Simulation summary

With HSE06 hybrid DFT, we obtain for a three-coordinated Si dangling-bond site (all three neighbours Si) near the interface of HfO2/SiO2 on a Si(001) substrate (0.6 Å deep in Si, interface 1, top SiO2/Si(001) interface) (remark: one site in one model; one charge is only metastable; this method failed its lab check) a vertical CTL (+1 → 0) referenced to the Si VBM of 0.32 eV, a structural relaxation energy after vertical charging, q = +1 to q = 0 of 0.33 eV and a 1D configuration coordinate offset ΔQ, charge states +1/0 of 3.3 amu^½ Å.
Calculations on a surface O atom (bonded to H and 2 Hf; donating an H bond to O; 0.7 Å below the surface's top heavy atom; one of 4 alike) of hydroxylated monoclinic HfO2(001), with 7.6 bridging OH per nm² with r²SCAN ΔSCF on r²SCAN+rVV10 geometries (remark: its lab check passed, but had no case like this) yield a binding energy Eb of the oxygen 1s level with respect to the vacuum level on a scale anchored to one measured peak of 536.60 eV, an O 1s relative binding energy (substrate line set to zero) of 1.29 eV, an initial-state component of the O 1s binding energy shift with respect to the substrate line of 0.37 eV and a ΔBE_final(O 1s) vs. substrate peak of 0.92 eV.
With ωB97M-V/C-PCM//B3LYP-D4, we obtain for OH⁻ attack on an Al(OH)2(H2O)-OAl(OH)2(H2O) cluster representing Al2O3 with Al–O bond rupture in aqueous medium (hydrolysis in 1 M etchant with 3 extra explicit solvent waters) (remark: this method missed its lab check; the change with temperature is unreliable; the metal has fewer neighbors than in many solids, so may react far more easily than its film; the metal may hold too few waters; ωB97M-V's barriers on metals are below measured ones; forms with a further bridge, which can be much lower, were left out) a log10 of the reaction rate per bond in 1/s from the Eyring equation at 80 °C with 1 M etchant of 8.8.
With HSE06-D3(BJ)//r²SCAN+rVV10, we obtain for the etch step (*Si)2(*SiH)Si(OH) + HF(g) → (*Si)(*SiH)SiF(OH) + *SiH (HF breaking the Si-Si back bond) on Si(100)-2×1 with the dangling bond of every dimer atom saturated by one H (A_cell = 1.18 nm²) (remark: not checked against measurements) an adsorption energy of the pre-reaction complex (negative if exothermic) of -0.49 eV and a product energy relative to the separated reactants of -0.59 eV.
Calculations on the Co-doped (10-13)[1-210] symmetric tilt grain boundary in hcp Ru (dopant on Ru site, 1.5 dopant atoms/nm²) with r2SCAN meta-GGA yield a closest Co-Ru approach of 2.47 Å, a Bader charge on the cobalt solute of 0.20 e and an expansion normal to the boundary relative to the clean boundary of -0.02 Å.
With r²SCAN+rVV10, we obtain for the reaction Ru(tmm)(CO)3 → Ru(tmm)(CO)2* + CO (Ru(tmm)(CO)3 = tricarbonyl(trimethylenemethane)ruthenium) on amorphous Si3N4 with 4.3 NH2 and 4.3 NH per nm² (1.16 nm² cell) (remark: this method missed its lab check on barriers; its edge-sharing tetrahedra may be unusually reactive; one patch of a glass that a learned potential made; the slab has a lower form) an activation energy Ea referenced to the adsorbed state of 1.60 eV and a transition-state level, with the zero of energy at the separated reactants of 0.92 eV.
Calculations on Zn(acac) adsorbed on Ni(111) (acac: acetylacetonate) with rev-vdW-DF2 yield a net atoms-in-molecules (AIM) charge of the adsorbate of 0.07 e, an adsorbate-induced work function change, one adsorbate per 0.85 nm² of -1.38 eV and a highest adsorbate normal-mode frequency (harmonic approximation) of 3111 cm-1.
Calculations on the reaction [C2H2N3]* + HfCp(NMe2)3 → NMe2* + [C2H2N3]Hf(C5H5)(NMe2)2 (HfCp(NMe2)3 = (cyclopentadienyl)tris(dimethylamido)hafnium) at a full inhibitor layer of 1,2,4-triazole (bound by triazole + OH* → C2H2N3* + H2O; 3.4 per nm²) on amorphous SiO2 with 4.1 OH per nm² (1.45 nm² cell) with HSE06-D3(BJ)//r²SCAN+rVV10 (remark: not checked against measurements; one patch of a glass that a learned potential made; the separated products may be too high; the slab has a lower form) yield a net reaction energy with reactants and products at infinite separation of -0.71 eV.
With r2SCAN meta-GGA, we obtain for a Ga atom (neighbours O at 1.84, 1.85, 1.85 and 1.89 Å; nearest metal Ga at 3.14 Å; 2.69 Å from the defect) at interstitial H (charge 0; as H on metal; nearest metals Zn at 1.7 Å, Zn at 2.3 Å, In at 2.7 Å, Ga at 2.7 Å and Zn at 3.0 Å) in amorphous In-Ga-Zn-O (In:Ga:Zn = 1:1:2) (remark: a learned potential made the glass; this method's Ga and In couplings were 30 to 70% too small in two measured radicals; the isotropic part lacks core polarization; this form is never the stable one in HSE06) a ⁶⁹Ga isotropic hyperfine coupling constant of -25.7 MHz, a smallest-magnitude principal value of the ⁶⁹Ga hyperfine tensor of -25.1 MHz, a ⁶⁹Ga hyperfine coupling Ayy (intermediate-magnitude principal value) of -25.8 MHz and a ⁶⁹Ga hyperfine tensor eigenvalue of greatest magnitude of -26.0 MHz.
With PW6B95-D3(BJ)//ωB97X-D3(BJ), we obtain for an intermediate of the gas-phase ligand exchange CrO2Cl2 + BH3 → CrH(O)2Cl + BH2Cl (singlet, with both the old and the new bonds) (remark: not checked against measurements) an enthalpy at 298 K with respect to the infinitely separated reactants of -47.7 kJ mol⁻¹.
With r²SCAN + Boltzmann transport with a constant mean free path, we obtain for CsCu4S3 (P4/mmm) (r2SCAN lattice parameters and atomic positions) (remark: this method missed its lab check; so anisotropic that a polycrystal's value can lie far from the mean) an effective carrier density derived from the magnitude of the averaged Hall coefficient at 295 K of 1.15 ×10²² cm⁻³ and a Hall mobility at 295 K normalized to a 1 nm mean free path of 1.77 cm2/V·s.
Calculations on the decomposition of surface-bound CH3NHC to surface-bound CH3NC and hydrogen adatom on Cu(111) with harmonic transition-state theory on RPBE//rev-vdW-DF2 yield a lg(k_fwd/s⁻¹) at 200 °C of -2.0, a lg(k_fwd/s⁻¹) at 300 °C of 0.6, a lg(k_fwd/s⁻¹) at 400 °C of 2.5 and a log10 of the reverse reaction rate per site in s⁻¹ at unit coverages and 300 °C of -2.0.
Calculations on gaseous TaH2 (name: tantalum dihydride) with binary-encounter-Bethe (BEB) theory on Hartree-Fock orbitals with an ωB97M-V threshold (remark: not checked against measurements; Hartree-Fock's electronic state may differ from DFT's; a ground state's spin is unsure) yield a total electron-impact ionization cross section at 50 eV of 7.18 Å², a total electron-impact ionization cross section at 70 eV of 7.08 Å², a total electron-impact ionization cross section at 100 eV of 6.54 Å², a total electron-impact ionization cross section at 200 eV of 4.89 Å², a total electron-impact ionization cross section at 500 eV of 2.76 Å² and a total electron-impact ionization cross section at 1000 eV of 1.65 Å².
With r²SCAN-D4/SMD//B3LYP-D4 with no outer waters and a literature proton hydration energy, we obtain for the dissociation of [Ni(C4H4O6)(H2O)5] into [Ni(C4H3O6)(H2O)3]⁻, H⁺ and 2 H2O in water (ligand, in any protonation state: L-tartrate) (remark: the same calculation in ωB97M-V/SMD missed its lab check; the method's mean absolute error on like measurements is 4.0 log units) an ionisation constant pKa at 25 °C of 11.1.
Calculations on a Zn_Co center in Co (Fm-3m) with DFT (PBEsol) yield an on-site magnetic moment of the solute of 0.0 μ_B and a total magnetization change on defect formation of -2.5 μ_B.
With B2GP-PLYP-D3(BJ)//ωB97X-D3(BJ), we obtain for gaseous In(dmae) (name: (2-dimethylaminoethoxo)indium) (remark: not checked against measurements) an ionization energy without geometry relaxation of 7.80 eV and an adiabatic ionisation potential (AIP) of 7.59 eV.
With HSE06 on r²SCAN+rVV10 geometries, we obtain for a 5-layer stack of WSe2 in AbA BcB CaC BcB CaC stacking (sites lettered from the bottom, anions in capitals) (remark: not checked against measurements) an EC − E_vac,top at 0.56 of the Γ→K path of -3.624 eV, a layer 1 character of the conduction-band minimum (bottom layer = 1) of 15 %, a layer 2 character of the conduction-band minimum (bottom layer = 1) of 29 %, a layer 3 character of the conduction-band minimum (bottom layer = 1) of 27 %, a layer 4 character of the conduction-band minimum (bottom layer = 1) of 23 % and a layer 5 character of the conduction-band minimum (bottom layer = 1) of 7 %.
With harmonic transition-state theory on RPBE//rev-vdW-DF2, we obtain for the step WO2Cl2* + H* → WO2Cl* + HCl* on the Si-terminated (112) facet of the tetragonal phase of WSi2 a log₁₀(k1/s⁻¹), forward step, per site with θ = 1 for each adsorbed reactant, T = 200 °C of -6.3, a log₁₀(k1/s⁻¹), forward step, per site with θ = 1 for each adsorbed reactant, T = 300 °C of -2.9, a log₁₀(k1/s⁻¹), forward step, per site with θ = 1 for each adsorbed reactant, T = 400 °C of -0.5 and a log10 of the reverse reaction rate per site in s⁻¹ at unit coverages and 300 °C of 1.9.
Calculations on the C_O-Ta_Hf complex in ordered Hf0.5Zr0.5O2 (Pc) (polar orthorhombic phase, Hf and Zr in alternate (001) planes, charge -1, at a 4-fold site of O, C1 symmetry, local vibrational mode: the only one, mainly a stretch of Ta-C) with HSE06 at r²SCAN's lattice (remark: its lab check passed, but had no case like this) yield a harm. freq. of 935 cm-1.
With ωB97M-V/SMD//B3LYP-D4 with 12 explicit outer waters, we obtain for [InCl5(H2O)]²⁻(aq) (singlet octahedral complex) a total IAO charge of the explicit outer hydration shell of -0.24 e.
Calculations on an isolated pair of neutral V and Zr atoms (lowest electronic state found, head-on collision, by centre-of-mass energy) with scalar-relativistic Hartree-Fock (remark: not checked against measurements) yield a distance of closest approach at 3000 eV of 0.3979 Å.
Calculations on the reaction Al-O + H2O → Al-OH + H-O of one molecule with one Al-O bond in amorphous MgAl2O4 (at one 1.84 Å bond picked for a low transition state, with the attacked Al bonded to 5 O, and the leaving O to 2 Al and 1 Mg at angles of 94° and 141° to the bond) with r²SCAN+rVV10 (remark: this method missed its lab check on reaction energies; a learned potential made the glass; other bonds change too; the search is unsure in glasses with a metal) yield a ΔGr (T = 25 °C, pi = 1 bar for every gas) of -0.16 eV, a ΔGr (T = 400 °C, pi = 1 bar for every gas) of 0.45 eV and a ΔGr (T = 900 °C, pi = 1 bar for every gas) of 1.23 eV.
Calculations on the decomposition of surface-bound SiHF to surface-bound SiH and fluorine adatom on Rh(211) with RPBE//rev-vdW-DF2 (remark: not checked against measurements) yield a surface reaction energy ΔE, each adsorbate in its own cell of 0.13 eV.
With r²SCAN+rVV10//rev-vdW-DF2, we obtain for the reaction SiHI2* → SiI2* + H* on Si-terminated NbSi2(10-12) (remark: not checked against measurements; the surface itself rearranges) a surface reaction energy ΔE, each adsorbate in its own cell of -0.60 eV.
Calculations on an In atom (neighbours O at 2.03, 2.11, 2.17 and 2.23 Å; H at 2.02 Å; nearest metal In at 3.14 Å; 2.02 Å from the defect) at an O vacancy holding one H (charge +1; as H on metal; the missing O was bonded to 3 In; nearest metals In at 2.1 Å, In at 2.1 Å, In at 2.2 Å, Zn at 2.9 Å and Ga at 3.4 Å) in non-crystalline InGaZnO4 formed by cooling at 3 kelvin per picosecond with r²SCAN ΔSCF (remark: not checked against measurements; a learned potential made the glass; without the cell's charged background, about 0.2 eV higher per unit of positive charge) yield an In 3d XPS binding energy shift vs. the mean over In atoms in the defect-free film of 0.67 eV.
With DFT (PBEsol), we obtain for the (221) surface of NiSi2 (fluorite structure, unreconstructed, terrace ending in a whole Si-Ni-Si layer, vicinal to (111), second lowest-energy edge termination in PBEsol at midway chemical potentials, whose least coordinated atom is Ni with 4 neighbours, with 1 fewer Si atom per period than the crystal and its terraces would have) (remark: not checked against measurements) a surface energy σ (chemical potentials midway between the pure elements' limits) of 1.50 J m-2.
With r2SCAN meta-GGA, we obtain for interstitial H in amorphous In-Ga-Zn-O with an In:Ga:Zn atomic ratio of 5:1:6 (remark: a learned potential made the glass; the activation energy is too high, to judge by measurements) a standard deviation over samples of the long-range migration barrier from the deepest site, charge +1 of 0.11 eV.
Calculations on wurtzite GaN with Sr on 16.7% of the cation sites and Ge on 16.7% of the cation sites (stress-free, one quasi-random Ga32Sr8Ge8N48 cell) with DFT-LDA (remark: not checked against measurements) yield an a-axis lattice constant of 3.270 Å and a cell length c of 5.289 Å.
With r²SCAN+rVV10, we obtain for a Ta atom (bonded to 5 N, and to 4 Mo of the surface) of intact adsorbed Ta(NMe2)5 on bare Mo(110) (coverage 0.89 per nm²) (remark: partly dissociated, with a bond stretched by over 18%; at best metastable, as a reacted form is lower) a minimum Ta–N bond length of 2.05 Å, a longest Ta–N bond length of 2.51 Å, a smallest r(Ta–Mo) to a substrate atom of 2.87 Å, a d_max(Ta–Mo) to the surface of 3.41 Å and a height z (z = 0 at the top heavy atom of the adsorbate-free surface) of 2.6 Å.
Calculations on an O atom (bonded to 2 In and 2 Zn; 3.31 Å from the defect) at interstitial H (charge -1; as a hydroxyl; nearest metals Zn at 2.4 Å, In at 2.6 Å, In at 2.6 Å, In at 3.0 Å and In at 3.0 Å) in amorphous In-Ga-Zn oxide (In:Ga:Zn = 4:2:3) with LAK on r²SCAN geometries (remark: such values missed their lab check; a learned potential made the glass; it may ionize in a larger cell; metals trap two of the electrons, and in HSE06 such forms are almost never as stable as charge +1; includes a lasting rearrangement of the glass) yield a ¹⁷O quadrupolar coupling constant C_Q of -2.37 MHz.
With ωB97M-V//ωB97X-D3(BJ), we obtain for O atom loss from gas-phase PtOBr2⁻ to give PtBr2⁻ (remark: not checked against measurements) an energy change on dissociation at 0 K of 2.61 eV.
With ωB97M-V/SMD//B3LYP-D4, we obtain for the aqueous cleavage of the Sn-O bond of Sn(OH)3-OSn(OH)3 (a cluster model of SnO2) by acid hydrolysis with H3O⁺ (6 further explicit waters, etchant at 1 mol/L, hydrolysis) (remark: this method missed its lab check; the metal has fewer neighbors than in many solids, so may react far more easily than its film; the metal may hold too few waters; ωB97M-V's barriers on metals are below measured ones; forms with a further bridge, which can be much lower, were left out) a ΔG‡ component at 25 °C from the electronic energy in vacuum of 98.4 kJ mol⁻¹, a solvation part of ΔG_act (continuum model, T = 25 °C) of -54.0 kJ mol⁻¹, a ZPE contribution to ΔG‡ at 25 °C of -1.0 kJ mol⁻¹, a thermal enthalpy component of the free energy barrier at 25 °C of -0.4 kJ mol⁻¹ and a contribution of the entropy of activation to ΔG‡ at 25 °C (−TΔS‡) of -0.4 kJ mol⁻¹.